Calculated properties

| crystal | symmetry | method | result |
|---|---|---|---|
| potassium magnesium vanadium fluoride K₃Mg₂VF₉ | P3̄m1 | r2SCAN+U | V local moment 2.27 μB |
| CaZr2Ir2 | I4/mmm | DFT (r2SCAN) | C11 157 GPa; C12 111 GPa; C13 100 GPa; C33 192 GPa; C44 28.7 GPa; C66 52.0 GPa |
| Li₅MnOF₅ | P6̄m2 | hybrid DFT (HSE06) | maximum magnitude of the atomic-sphere moment μ(Mn) 3.92 μB |
| Hf5Co4Rh | P4/mmm | DFT (r2SCAN) | C11 253 GPa; C12 116 GPa; C13 105 GPa; C33 274 GPa; C44 77.1 GPa; C66 81.1 GPa |
| TlSr₂SbO₆ | P2₁/c | DFT (r2SCAN) | calculated lowest direct bandgap 1.73 eV; calculated band gap including spin-orbit coupling 1.64 eV |
| C₂₈H₂₆N₄S₄ | P1̄ | r2SCAN+rVV10 | average Bader charge of C 0.12 e; average Bader charge of H 0.00 e; average Bader charge of N -1.24 e; average Bader charge of S 0.36 e |
| calcium lead mercury oxide CaPbHgO₄ | P2/m | DFT (r2SCAN) | formation energy from the elements -1.5 eV per atom |
| CoTe2 | Pa-3 | DFT (r2SCAN) | logarithmic volume derivative of the magnetic moment 1.51; bulk modulus of elasticity 69.9 GPa |
| KCd2Zn2As2P | R-3m | DFT (r2SCAN) | K 3p electron count per atom (filled states) 6.0; centroid of the occupied K 3p PDOS (E_VBM = 0) -14.82 eV; Cd 4d electron count per atom (filled states) 10; centroid of the occupied Cd 4d PDOS (E_VBM = 0) -8.90 eV; Zn 3d electron count per atom (filled states) 10; centroid of the occupied Zn 3d PDOS (E_VBM = 0) -7.30 eV |
| Ag4(SeO4)I2 | Pna21 | DFT (r2SCAN) | Se–O nearest-neighbor distance 1.65 Å; Ag–O nearest-neighbor distance 2.33 Å; Ag–I nearest-neighbor distance 2.87 Å |
| FePt6Cu | P4/mmm | DFT (r2SCAN) | total DOS at the Fermi energy calculated with SOC 0.83 per eV per atom; cohesion energy calculated with SO coupling 5.13 eV per atom |
| cesium scandium protactinium sulfide Cs₂Sc₂PaS₆ | C2/m | r2SCAN+rVV10 | mean Bader basin volume V_Bader of Cs 36.4 Å³; mean Bader basin volume V_Bader of Sc 10.3 Å³; mean Bader basin volume V_Bader of Pa 19.9 Å³; mean Bader basin volume V_Bader of S 31.7 Å³ |
| Ba2PdCu3Sb4 | P-4m2 | DFT (r2SCAN) | reflectance dip wavelength 610 nm; minimum reflectance of the dip 33 % |
| actinium nickel manganese oxide Ac₂NiMnO₆ | C2/m | r2SCAN+U | Ni local moment 1.64 μB; Mn local moment 2.75 μB |
| LaRhHg | Cmcm | DFT (r2SCAN) | ħω_p 3.50 eV; rms electron group velocity at EF 4.64 ×10⁵ m/s; resistivity–mean free path product (ρλ) 19.8 ×10⁻¹⁶ Ω m²; lowest plasma frequency ωp 3.16 eV; largest intraband plasma frequency 3.85 eV; figure of merit ρλ along the optimal transport axis 17.1 ×10⁻¹⁶ Ω m² |
| Sc₂Cu₂Ga intermetallic | Immm | DFT (r2SCAN) | Ga 4p electron count per atom (filled states) 3.1; barycentre of the filled part of the Ga 4p band referenced to the Fermi energy -2.66 eV |
| Ba3NiRu2O9 | P63/mmc | r2SCAN+U | modulus of rigidity (G) 59.6 GPa; modulus of elasticity in tension 154 GPa; Poisson ratio 0.29; density 6.68 g cm⁻³; bulk modulus of elasticity 122 GPa; universal anisotropy index A^U 0.18 |
| Mg₂Zn₇ intermetallic | R3̄m | DFT (r2SCAN) | average Bader charge of Mg 1.57 e; average Bader charge of Zn -0.45 e |
| barium lutetium oxide BaLu₂O₄ | Cmcm | DFT (r2SCAN) | density-of-states mass of conduction electrons 0.61 m_e; 300 K effective density of conduction-band states NC 1.2e+19 cm⁻³; energy of the next conduction band above the lowest one 0.40 eV; effective hole mass 4.3 m_e; m*_DOS,h 7.4 m_e; NV (300 K) 5.1e+20 cm⁻³ |
| ZnMnSeS | R3m | DFT (r2SCAN) | calculated volume deformation potential of the minimum direct band gap -3.22 eV; logarithmic volume derivative of the magnetic moment 0.18; bulk modulus of elasticity 63.1 GPa |
| Sn(AsO₄)(OH) | P1̄ | hybrid DFT (HSE06) | calculated energy gap 4.5 eV |
| lanthanum iron nickel phosphide LaFeNiP₂ | I4̄m2 | DFT (r2SCAN) | electric field gradient (EFG) Vzz at nickel nuclei 0.09 ×10²¹ V/m²; electric field gradient asymmetry η at the nickel nucleus 0.06; unsigned quadrupole coupling constant (QCC) of Ni 0.352 MHz; highest zero-field quadrupole resonance frequency of the Ni nuclei 0.176 MHz; electric field gradient (EFG) Vzz at phosphorus nuclei 1.73 ×10²¹ V/m²; electric field gradient asymmetry η at the phosphorus nucleus 0.52 |
| C₁₃H₁₇NOS | P1̄ | r2SCAN+rVV10 | hole mass 5° off the bc-plane normal 3.4 m_e; effective mass of holes at an angle of 19° to [011̄] 24 m_e; effective mass of holes at an angle of 14° to [011] 38 m_e |
| Ta₂RuPt intermetallic | I4/mmm | DFT (r2SCAN) | Ta 5d electron count per atom (filled states) 3.9; barycentre of the filled part of the Ta 5d band referenced to the Fermi energy -2.70 eV; Ru 4d electron count per atom (filled states) 7.3; barycentre of the filled part of the Ru 4d band referenced to the Fermi energy -2.61 eV; Pt 5d electron count per atom (filled states) 8.8; barycentre of the filled part of the Pt 5d band referenced to the Fermi energy -4.31 eV |